Q: What does binary-encounter-Bethe (BEB) theory on Hartree-Fock orbitals with an ωB97M-V threshold give for gaseous ZrCl3(NH2) (name: amidotrichlorozirconium) (remark: not checked against measurements; Hartree-Fock's electronic state may differ from DFT's)?
A: The 12 eV total electron ionisation (EI) cross-section is 0.167 Å², the 15 eV total electron ionisation (EI) cross-section is 1.57 Å², the 20 eV total electron ionisation (EI) cross-section is 5.36 Å², the 30 eV total electron ionisation (EI) cross-section is 10.2 Å², the 50 eV total electron ionisation (EI) cross-section is 14.2 Å² and the 70 eV total electron ionisation (EI) cross-section is 15.1 Å².

Q: What does binary-encounter-Bethe (BEB) theory on Hartree-Fock orbitals with an ωB97M-V threshold give for gaseous MoF4Cl (name: chlorotetrafluoromolybdenum) (remark: not checked against measurements; Hartree-Fock's electronic state may differ from DFT's)?
A: The 12 eV total electron ionisation (EI) cross-section is 0.0814 Å², the 15 eV total electron ionisation (EI) cross-section is 0.287 Å², the 20 eV total electron ionisation (EI) cross-section is 1.38 Å², the 30 eV total electron ionisation (EI) cross-section is 4.39 Å², the 50 eV total electron ionisation (EI) cross-section is 7.65 Å² and the 70 eV total electron ionisation (EI) cross-section is 8.98 Å².

Task: estimate the binary-encounter-Bethe (BEB) theory on Hartree-Fock orbitals with an ωB97M-V threshold result for gaseous SiMe3(OCH2CF3) (name: trimethyl(2,2,2-trifluoroethoxy)silane) (remark: not checked against measurements).
Answer: 12 eV total electron ionisation (EI) cross-section 0.226 Å², 15 eV total electron ionisation (EI) cross-section 1.04 Å², 20 eV total electron ionisation (EI) cross-section 4.36 Å², 30 eV total electron ionisation (EI) cross-section 10.4 Å², 50 eV total electron ionisation (EI) cross-section 16.4 Å² and 70 eV total electron ionisation (EI) cross-section 18.3 Å²

Task: estimate the binary-encounter-Bethe (BEB) theory on Hartree-Fock orbitals with an ωB97M-V threshold result for gaseous SO2F (name: fluorodioxosulfur) (remark: not checked against measurements).
Answer: 12 eV total electron ionisation (EI) cross-section 0.00276 Å², 15 eV total electron ionisation (EI) cross-section 0.115 Å², 20 eV total electron ionisation (EI) cross-section 0.731 Å², 30 eV total electron ionisation (EI) cross-section 2.43 Å², 50 eV total electron ionisation (EI) cross-section 4.39 Å² and 70 eV total electron ionisation (EI) cross-section 5.22 Å²

Q: What does binary-encounter-Bethe (BEB) theory on Hartree-Fock orbitals with an ωB97M-V threshold give for gaseous BF2(NH2) (name: aminodifluoroborane) (remark: not checked against measurements)?
A: The 12 eV total electron ionisation (EI) cross-section is 0.0392 Å², the 15 eV total electron ionisation (EI) cross-section is 0.282 Å², the 20 eV total electron ionisation (EI) cross-section is 0.839 Å², the 30 eV total electron ionisation (EI) cross-section is 2.56 Å², the 50 eV total electron ionisation (EI) cross-section is 4.47 Å² and the 70 eV total electron ionisation (EI) cross-section is 5.24 Å².

Task: estimate the binary-encounter-Bethe (BEB) theory on Hartree-Fock orbitals with an ωB97M-V threshold result for gaseous GeCl3(NSi2H6) (name: trichloro(disilylamino)germane) (remark: not checked against measurements).
Answer: 12 eV total electron ionisation (EI) cross-section 0.242 Å², 15 eV total electron ionisation (EI) cross-section 1.94 Å², 20 eV total electron ionisation (EI) cross-section 7.03 Å², 30 eV total electron ionisation (EI) cross-section 14.2 Å², 50 eV total electron ionisation (EI) cross-section 19.8 Å² and 70 eV total electron ionisation (EI) cross-section 20.7 Å²

Q: What does binary-encounter-Bethe (BEB) theory on Hartree-Fock orbitals with an ωB97M-V threshold give for gaseous AlH3 (name: aluminium trihydride) (remark: not checked against measurements)?
A: The 12 eV total electron ionisation (EI) cross-section is 0.196 Å², the 15 eV total electron ionisation (EI) cross-section is 1.08 Å², the 20 eV total electron ionisation (EI) cross-section is 2.51 Å², the 30 eV total electron ionisation (EI) cross-section is 4.07 Å², the 50 eV total electron ionisation (EI) cross-section is 4.81 Å² and the 70 eV total electron ionisation (EI) cross-section is 4.69 Å².

Q: What does binary-encounter-Bethe (BEB) theory on Hartree-Fock orbitals with an ωB97M-V threshold give for gaseous PdOF (name: fluorooxopalladium) (remark: not checked against measurements; Hartree-Fock's electronic state may differ from DFT's)?
A: The 12 eV total electron ionisation (EI) cross-section is 0.0242 Å², the 15 eV total electron ionisation (EI) cross-section is 0.346 Å², the 20 eV total electron ionisation (EI) cross-section is 1.56 Å², the 30 eV total electron ionisation (EI) cross-section is 3.63 Å², the 50 eV total electron ionisation (EI) cross-section is 5.71 Å² and the 70 eV total electron ionisation (EI) cross-section is 6.51 Å².

Q: What does binary-encounter-Bethe (BEB) theory on Hartree-Fock orbitals with an ωB97M-V threshold give for gaseous WF5(SMe) (name: pentafluoro(methanethiolato)tungsten) (remark: not checked against measurements; Hartree-Fock's electronic state may differ from DFT's)?
A: The 12 eV total electron ionisation (EI) cross-section is 0.226 Å², the 15 eV total electron ionisation (EI) cross-section is 0.820 Å², the 20 eV total electron ionisation (EI) cross-section is 2.37 Å², the 30 eV total electron ionisation (EI) cross-section is 6.54 Å², the 50 eV total electron ionisation (EI) cross-section is 10.9 Å² and the 70 eV total electron ionisation (EI) cross-section is 12.6 Å².

Q: What does binary-encounter-Bethe (BEB) theory on Hartree-Fock orbitals with an ωB97M-V threshold give for gaseous PH2F (name: fluorophosphine) (remark: not checked against measurements)?
A: The 12 eV total electron ionisation (EI) cross-section is 0.191 Å², the 15 eV total electron ionisation (EI) cross-section is 0.650 Å², the 20 eV total electron ionisation (EI) cross-section is 1.54 Å², the 30 eV total electron ionisation (EI) cross-section is 3.08 Å², the 50 eV total electron ionisation (EI) cross-section is 4.40 Å² and the 70 eV total electron ionisation (EI) cross-section is 4.75 Å².

Task: estimate the binary-encounter-Bethe (BEB) theory on Hartree-Fock orbitals with an ωB97M-V threshold result for gaseous CuCl(PF3) (name: chloro(trifluorophosphine)copper) (remark: not checked against measurements; Hartree-Fock's electronic state may differ from DFT's).
Answer: 12 eV total electron ionisation (EI) cross-section 0.533 Å², 15 eV total electron ionisation (EI) cross-section 1.50 Å², 20 eV total electron ionisation (EI) cross-section 3.08 Å², 30 eV total electron ionisation (EI) cross-section 5.98 Å², 50 eV total electron ionisation (EI) cross-section 9.16 Å² and 70 eV total electron ionisation (EI) cross-section 10.4 Å²

Q: What does binary-encounter-Bethe (BEB) theory on Hartree-Fock orbitals with an ωB97M-V threshold give for gaseous Al(CF3)Cl2 (name: dichloro(trifluoromethyl)aluminium) (remark: not checked against measurements)?
A: The 12 eV total electron ionisation (EI) cross-section is 0.0132 Å², the 15 eV total electron ionisation (EI) cross-section is 0.610 Å², the 20 eV total electron ionisation (EI) cross-section is 2.82 Å², the 30 eV total electron ionisation (EI) cross-section is 6.70 Å², the 50 eV total electron ionisation (EI) cross-section is 10.5 Å² and the 70 eV total electron ionisation (EI) cross-section is 11.7 Å².